Computed values

At the r2SCAN+rVV10 level, Pr(HSeO3)(SeO3) in Pca21 shows an in-plane conduction-band effective mass of 3.8 m_0, a me* (DOS) of 3.8 m_0, an effective density of states in the conduction band at room temperature of 1.9e+20 per cm³, an energy offset of the second conduction band from the first of 0.00 eV, a valence-band hole effective mass of 7.5 m_0 and an effective hole mass in the layer plane of 5.3 m_0.
According to r2SCAN+rVV10, LiHI in C2/m has an in-plane conduction-band effective mass of 0.50 m_0, a me* (DOS) of 0.59 m_0, an effective density of states in the conduction band at room temperature of 1.1e+19 per cm³, an energy offset of the second conduction band from the first of 1.38 eV, a valence-band hole effective mass of 6.4 m_0 and an effective hole mass in the layer plane of 5.0 m_0.
According to r2SCAN+rVV10, Zn(IO3)(OH) in Cc has an in-plane conduction-band effective mass of 1.3 m_0, a me* (DOS) of 2.0 m_0, an effective density of states in the conduction band at room temperature of 6.9e+19 per cm³, an energy offset of the second conduction band from the first of 0.34 eV, a valence-band hole effective mass of 2.1 m_0 and an effective hole mass in the layer plane of 1.9 m_0.
According to r2SCAN meta-GGA, CuPdF4 in P21/c has an in-plane conduction-band effective mass of 3.0 m_0, a me* (DOS) of 2.8 m_0, an effective density of states in the conduction band at room temperature of 1.2e+20 per cm³, a gap to the next-higher conduction band in the same spin channel of 0.00 eV, an energy separation to the opposite-spin conduction band minimum of 0.67 eV and a valence-band hole effective mass of 9.3 m_0.
At the r2SCAN+rVV10 level, Bi5O7F in P-1 shows an in-plane conduction-band effective mass of 1.1 m_0, a me* (DOS) of 1.6 m_0, an effective density of states in the conduction band at room temperature of 5e+19 per cm³, an energy offset of the second conduction band from the first of 0.13 eV, a valence-band hole effective mass of 2.3 m_0 and an effective hole mass in the layer plane of 1.9 m_0.
At the r2SCAN+rVV10 level, PbH3SBr3 in Cm shows an in-plane conduction-band effective mass of 0.58 m_0, a me* (DOS) of 1.2 m_0, an effective density of states in the conduction band at room temperature of 3.4e+19 per cm³, an energy offset of the second conduction band from the first of 0.09 eV, a valence-band hole effective mass of 0.89 m_0 and an effective hole mass in the layer plane of 0.77 m_0.
According to r2SCAN+rVV10, HfSnS4 in P2/m has an in-plane conduction-band effective mass of 0.30 m_0, a me* (DOS) of 0.52 m_0, an effective density of states in the conduction band at room temperature of 9.4e+18 per cm³, an energy offset of the second conduction band from the first of 2.15 eV, a valence-band hole effective mass of 0.95 m_0 and an effective hole mass in the layer plane of 4.5 m_0.
According to r2SCAN+rVV10, GaOCl in Pmmn has an in-plane conduction-band effective mass of 0.35 m_0, a me* (DOS) of 0.37 m_0, an effective density of states in the conduction band at room temperature of 5.6e+18 per cm³, an energy offset of the second conduction band from the first of 1.40 eV, a valence-band hole effective mass of 1.9 m_0 and an effective hole mass in the layer plane of 1.4 m_0.
At the r2SCAN+rVV10 level, NaAg2RhCl8 in P-1 shows an in-plane conduction-band effective mass of 6.5 m_0, a me* (DOS) of 8.3 m_0, an effective density of states in the conduction band at room temperature of 6e+20 per cm³, a gap to the next-higher conduction band in the same spin channel of 1.53 eV, a valence-band hole effective mass of 2.9 m_0 and an effective hole mass in the layer plane of 3.0 m_0.
According to r2SCAN+rVV10, NpSnBr6 in C2/m has an in-plane conduction-band effective mass of 6.3 m_0, a me* (DOS) of 7.9 m_0, an effective density of states in the conduction band at room temperature of 5.5e+20 per cm³, a gap to the next-higher conduction band in the same spin channel of 0.04 eV, a valence-band hole effective mass of 1.0 m_0 and an effective hole mass in the layer plane of 0.72 m_0.
According to r2SCAN+rVV10, RbBiCl14 in P1 has an in-plane conduction-band effective mass of 16 m_0, a me* (DOS) of 13 m_0, an effective density of states in the conduction band at room temperature of 1.2e+21 per cm³, an energy offset of the second conduction band from the first of 0.12 eV, a valence-band hole effective mass of 8.0 m_0 and an effective hole mass in the layer plane of 9.3 m_0.
At the r2SCAN+rVV10 level, Tl2TcBr2F4 in C2/m shows an in-plane conduction-band effective mass of 5.3 m_0, a me* (DOS) of 2.6 m_0, an effective density of states in the conduction band at room temperature of 1.1e+20 per cm³, a gap to the next-higher conduction band in the same spin channel of 0.02 eV, a valence-band hole effective mass of 3.9 m_0 and an effective hole mass in the layer plane of 2.9 m_0.
According to r2SCAN+rVV10, C8H20Br4N2Pb in P21/c has an in-plane conduction-band effective mass of 0.34 m_0, a me* (DOS) of 1.0 m_0, an effective density of states in the conduction band at room temperature of 2.7e+19 per cm³, an energy offset of the second conduction band from the first of 0.26 eV, a valence-band hole effective mass of 0.67 m_0 and an effective hole mass in the layer plane of 0.45 m_0.
At the r2SCAN+rVV10 level, Ga2Te5 in Cmc21 shows an in-plane conduction-band effective mass of 0.29 m_0, a me* (DOS) of 0.86 m_0, an effective density of states in the conduction band at room temperature of 2e+19 per cm³, an energy offset of the second conduction band from the first of 0.00 eV, a valence-band hole effective mass of 0.49 m_0 and an effective hole mass in the layer plane of 0.45 m_0.
According to r2SCAN+rVV10, HgPuBr6 in C2/m has an in-plane conduction-band effective mass of 4.0 m_0, a me* (DOS) of 5.7 m_0, an effective density of states in the conduction band at room temperature of 3.4e+20 per cm³, a gap to the next-higher conduction band in the same spin channel of 0.13 eV, an energy separation to the opposite-spin conduction band minimum of 1.20 eV and a valence-band hole effective mass of 1.5 m_0.
At the r2SCAN+rVV10 level, Hg3HfSe2Cl6 in P21/c shows an in-plane conduction-band effective mass of 0.86 m_0, a me* (DOS) of 1.5 m_0, an effective density of states in the conduction band at room temperature of 4.5e+19 per cm³, an energy offset of the second conduction band from the first of 0.00 eV, a valence-band hole effective mass of 2.6 m_0 and an effective hole mass in the layer plane of 5.3 m_0.
According to r2SCAN+rVV10, ScTaS4 in C2/m has an in-plane conduction-band effective mass of 0.28 m_0, a me* (DOS) of 0.64 m_0, an effective density of states in the conduction band at room temperature of 1.3e+19 per cm³, an energy offset of the second conduction band from the first of 1.17 eV, a valence-band hole effective mass of 0.65 m_0 and an effective hole mass in the layer plane of 1.3 m_0.
At the r2SCAN+U+rVV10 level, CrIrI6 in C2 shows an in-plane conduction-band effective mass of 3.5 m_0, a me* (DOS) of 4.3 m_0, an effective density of states in the conduction band at room temperature of 2.3e+20 per cm³, a gap to the next-higher conduction band in the same spin channel of 0.03 eV, an energy separation to the opposite-spin conduction band minimum of 0.71 eV and a valence-band hole effective mass of 2.2 m_0.
According to r2SCAN+rVV10, In2(C2O4)3·6H2O in P21/c has an in-plane conduction-band effective mass of 6.1 m_0, a me* (DOS) of 5.8 m_0, an effective density of states in the conduction band at room temperature of 3.5e+20 per cm³, an energy offset of the second conduction band from the first of 0.00 eV, a valence-band hole effective mass of 15 m_0 and an effective hole mass in the layer plane of 28 m_0.
According to r2SCAN+rVV10, NaAgBr4 in P21/c has an in-plane conduction-band effective mass of 1.4 m_0, a me* (DOS) of 1.3 m_0, an effective density of states in the conduction band at room temperature of 3.7e+19 per cm³, an energy offset of the second conduction band from the first of 0.49 eV, a valence-band hole effective mass of 2.7 m_0 and an effective hole mass in the layer plane of 4.0 m_0.
At the r2SCAN+U+rVV10 level, Mn5(TeO3)4Cl2 in P21/c shows an in-plane conduction-band effective mass of 1.6 m_0, a me* (DOS) of 3.8 m_0, an effective density of states in the conduction band at room temperature of 1.8e+20 per cm³, a gap to the next-higher conduction band in the same spin channel of 0.00 eV, an energy separation to the opposite-spin conduction band minimum of 0.01 eV and a valence-band hole effective mass of 11 m_0.
According to r2SCAN+rVV10, GaSeCl in Pmn21 has an in-plane conduction-band effective mass of 0.30 m_0, a me* (DOS) of 0.37 m_0, an effective density of states in the conduction band at room temperature of 5.7e+18 per cm³, an energy offset of the second conduction band from the first of 0.48 eV, a valence-band hole effective mass of 1.5 m_0 and an effective hole mass in the layer plane of 2.2 m_0.
According to r2SCAN+rVV10, YBiCl6 in C2 has an in-plane conduction-band effective mass of 5.1 m_0, a me* (DOS) of 7.0 m_0, an effective density of states in the conduction band at room temperature of 4.7e+20 per cm³, an energy offset of the second conduction band from the first of 0.15 eV, a valence-band hole effective mass of 3.4 m_0 and an effective hole mass in the layer plane of 3.7 m_0.
According to r2SCAN+rVV10, PbZnO2 in Pmn21 has an in-plane conduction-band effective mass of 0.50 m_0, a me* (DOS) of 1.6 m_0, an effective density of states in the conduction band at room temperature of 5e+19 per cm³, an energy offset of the second conduction band from the first of 0.49 eV, a valence-band hole effective mass of 1.9 m_0 and an effective hole mass in the layer plane of 1.5 m_0.